First-principles data

Formula; Symmetry; System; Method; Remark; Result
single Sb atom adsorbed on clean InP(110); -; -; transition-state theory on rev-vdW-DF2 with r²SCAN+rVV10's prefactor; the same calculation in r2SCAN+rVV10 missed its lab check on barriers; "k_hop per path along the easiest direction (T = 25 °C) 3.3e+07 s⁻¹; k_hop per path along the easiest direction (T = 100 °C) 3.1e+08 s⁻¹; k_hop per path along the easiest direction (T = 250 °C) 3.8e+09 s⁻¹; k_hop per path along the easiest direction (T = 400 °C) 1.5e+10 s⁻¹"
a 4-atom Ni cluster on TiN(111), with a full layer of F in the places of the next N; -; lowest form found, unreacted with the surface; RPBE; "the same calculation in r2SCAN+rVV10 missed its lab check; rests on an intact structure that is metastable against reacting with the surface; a cluster changed between flat and heaped in this method; an idealized termination; the flat form isn't level"; "cluster binding energy per atom vs. separated adatoms on the surface (positive = bound) 1.14 eV; reaction energy for cluster(N) → cluster(N−1) + isolated adatom, all adsorbed 1.97 eV; energy per atom above the bulk-metal reference 2.18 eV; binding energy per atom relative to free atoms (positive = bound) 1.95 eV; ΔE of fission into supported clusters of size 2 and 2 2.60 eV"
CF4 adsorbed on H-terminated Ge(100)-(2×1) with one H per dimer atom; -; coverage 0.78 per nm², intact; r²SCAN+rVV10; not checked against measurements; ΔE_ads (negative means binding) -0.19 eV
hydrogen-terminated Si(111) surface; -; "reaction SnH4(g) + H* → SnH3* + H2(g) (exchange with a surface group; the molecule's Sn atom gives one of its own H atoms to the leaving group, and takes the surface's) at a surface Si atom, 1.15 nm² cell"; r²SCAN+rVV10; -; difference in surface-normal dipole per cell, reacted surface without any gaseous product minus the step's starting surface (positive towards the vacuum) -0.02 e Å
Mo(C6H6)2 adsorbate on a Mo/Si-terminated (110) slab of tetragonal MoSi2; -; -; optB88-vdW//rev-vdW-DF2; the same calculation in rev-vdW-DF2 missed its lab check on binding energies; "G_ads (harmonic), 10 Pa, 200 °C 0.26 eV; G_ads (harmonic), 10 Pa, 300 °C 0.50 eV; G_ads (harmonic), 10 Pa, 400 °C 0.74 eV"
α-cristobalite SiO2(101) with a single-silanol density of 4.9 nm⁻²; -; "band of the O-H stretch of weakly hydrogen-bonded OH bonded to Si (the lower in wavenumber of 2 such; one mode per cell) at the reacting site before the step O-H* + Hf(MeCp)2Me(OMe) → O-Hf(MeCp)2Me* + MeOH, 1.6 nm² cell"; rev-vdW-DF2; -; avg. bond length (stretching bonds) 0.981 Å
polar orthorhombic (Pca21) HfO2 with Ti on 12.5% of the cation sites; -; clamped to the polar phase's (001) plane at -2% biaxial strain, in its own lowest orientation, one quasi-random Hf28Ti4O64 cell; HSE06 on r²SCAN+rVV10 geometries; not checked against measurements; film energy relative to the polar orthorhombic phase (Pca2_1) film -31.2 meV per formula unit
hydroxylated monoclinic ZrO2(-111), with 4.5 bridging OH per nm²; -; C atom (bonded to 3 H and C) of intact adsorbed EtCOOH, coverage 0.75 per nm²; PBEsol ΔSCF on r²SCAN+rVV10 geometries; "its lab check passed, but had no case like this; at best metastable, as a reacted form is lower; a bond of the surface opens"; binding energy Eb of the carbon 1s level with respect to the vacuum level of the surface without adsorbates (calibrated to one measured line) 289.88 eV
zircon-type HfSiO4; -; point defect Cu_{Hf}, net spin 2 μB at charge -1 and 1 μB at charge -2; DD-r²SCAN; "from an extrapolated curve; such barriers missed their lab check, and real ones can be far lower"; classical hole capture barrier at charge -2 from the configuration coordinate diagram 0.21 eV
Zn diffusion in bulk hcp Ru; -; -; RPBE; the same calculation in r2SCAN missed its lab check; diffusion barrier of the Zn_RuV_Ru pair 2.02 eV
a-Ga-Zn-O (cation ratio Ga:Zn = 1:5); -; "Zn atom (bonded to 4 O; 2.48 Å from the defect) at interstitial H (charge +1; as a hydroxyl; nearest metals Ga at 2.4 Å, Zn at 2.4 Å, Zn at 2.5 Å, Ga at 2.6 Å and Zn at 2.7 Å)"; LAK on r²SCAN geometries; "such values missed their lab check; a learned potential made the glass"; ⁶⁷Zn NQCC (C_Q) -20.2 MHz
(110) surface of tungsten with a 2×1 superstructure of oxygen in threefold hollows at half-monolayer coverage; -; Cl atom (bonded to 3 W of the surface) of the adsorbed product of the step TiCl4 → TiCl3* + Cl*, coverage 0.88 per nm²; PBEsol ΔSCF on r²SCAN+rVV10 geometries; "not checked against measurements; the product may have lower forms"; Cl 2p3/2 BE shift (after adding the work function of the surface without adsorbates, reference: Cl attached to Ti in TiCl4 vapor) -1.73 eV
interstitial-type B defect near the boundary of non-crystalline HfO2 on non-crystalline InGaZn4O7; -; 1.3 Å into the amorphous InGaZn4O7 from interface 2, bonded to 4 O at charge +3, Fermi level at the VBM of amorphous InGaZn4O7, against α-rhombohedral B; HSE; "one site in one model; includes a wider rearrangement of the stack; not converged with the cell's size; not checked against measurements"; ΔHf (q = +3) -11.34 eV
t-phase ZrO2 (P42/nmc) anion-doped with Se on 3.12% of the anion sublattice; -; stress-free, Zr32O62Se2 cell; r²SCAN+rVV10; "not checked against measurements; the tetragonal cell is distorted, and is tetragonal only on average"; "pseudocubic short-axis length 5.140 Å; intermediate-length cell edge in the pseudocubic setting 5.152 Å; largest of the three pseudocubic cell lengths 5.296 Å"
Sb substituting for Si at the metastable form of the coincidence interface of Si-terminated NiSi2(111) with N-terminated TiN(111); -; one solute atom per 0.88 nm², matched at 7:12 surface cells, rotated by 10.9°, TiN strained by -2.8% and -2.8%; RPBE; "the same calculation in r2SCAN missed its lab check; an idealized interface, with no sites tried inside the TiN; the clean interface may be only metastable; the fracture surfaces are metastable; the conductor would break within itself first"; Rice-Wang change in work of separation per solute atom, solute on the NiSi2 fracture surface (negative if embrittling) -1.63 eV
single Nb adatom supported on a WS2 monolayer sheet; -; -; transition-state theory on PBEsol with r²SCAN+rVV10's prefactor; "the same calculation in r2SCAN+rVV10 missed its lab check on barriers; the adatom is metastable, as it's lower once it enters or rearranges the surface"; "k_hop per path along the easiest direction (T = 25 °C) 0.47 s⁻¹; k_hop per path along the easiest direction (T = 100 °C) 230 s⁻¹; k_hop per path along the easiest direction (T = 250 °C) 270000 s⁻¹; k_hop per path along the easiest direction (T = 400 °C) 1.4e+07 s⁻¹"
bare AlN(10-10); -; ordered monolayer of the carboxylic acid C12H24O3 (R-COOH → RCOO* + H*, R = 11-hydroxyundecyl, H* on a surface anion), 2.59 molecules per nm², 2 per cell; BEEF-vdW on rev-vdW-DF2 geometries; "this kind of calculation missed its lab check; such changes were mostly too negative"; surface-dipole contribution to the work function change on coating (vacuum-level step, no band bending) -1.22 eV
an S vacancy with added 2 H near the interface of amorphous SiO2 on monolayer MoS2; -; 1.5 Å into the monolayer MoS2 from interface 1; r²SCAN+rVV10; "one site in one model; shallow levels aren't counted"; "most stable charge state for EF at the valence band maximum of monolayer MoS2 2 e; energetically most favourable defect charge with the Fermi level at the CB edge of a single MoS2 layer -1 e"
SiF2(CH3)2* on Pt(111); -; -; rev-vdW-DF2; -; "adsorbate C–Si bond length 1.85 Å; largest Si-F bond length inside the adsorbate 1.62 Å"
zinc-blende AlP; F-43m; interstitial Ag; DD-RSH-CAM + a hydrogenic model with r²SCAN's band mass; "a lower state may be missing; less sure for a partly filled d or f shell; this method missed its lab check"; "charge-state transition level (+1/0) referenced to the VBM 2.44 eV; charge-state transition level (+1/0) under the CBM 0.05 eV"
alpha-Al2O3; -; point defect Re_{Al}, charge +2, spin 1, about C1 symmetry, nucleus: O with 3 Al at 1.88 to 2.05 Å and 1 Re at 1.95 Å, 1.95 Å from the atom with the most spin; r²SCAN on HSE06 geometries; -; "oxygen-17 quadrupole coupling constant (QCC) -2.93 MHz; net spin within the atom's Voronoi cell 0.132 electrons"
β-Ga2O3; C2/m, No. 12; point defect S_{O}, threefold (two octahedral Ga neighbors) O site, charge +2, S relaxed off the site, no free-carrier scattering, 1e20 defects/cm³; r²SCAN + T-matrix and Boltzmann transport; "this method missed its lab check on dopants that give free carriers; the longest shear waves are probably too slow"; average phonon-defect relaxation rate 1/τ at 1 THz, mass mismatch only 0.0041 ns⁻¹
Ta; Im-3m, No. 229; bismuth diffusing by the vacancy mechanism, on Ta's site, paired with a vacancy of Ta; r²SCAN; this method missed its lab check on differences between solutes; "diffusion activation energy at the equilibrium vacancy concentration 3.73 eV; extrinsic diffusion activation energy (fixed vacancy concentration) 0.57 eV"
a-In–Ga–Zn–O with cation ratio In:Ga:Zn = 5:1:6; -; "O atom (bonded to 2 In and 2 Zn; 2.77 Å from the defect) at interstitial H (charge +1; as a hydroxyl; nearest metals Ga at 2.6 Å, In at 2.7 Å, In at 2.8 Å, In at 2.9 Å and Zn at 3.3 Å)"; r²SCAN; "such values missed their lab check; a learned potential made the glass"; "¹⁷O QCC (C_Q) 5.71 MHz; electric-field-gradient (EFG) asymmetry η 0.27"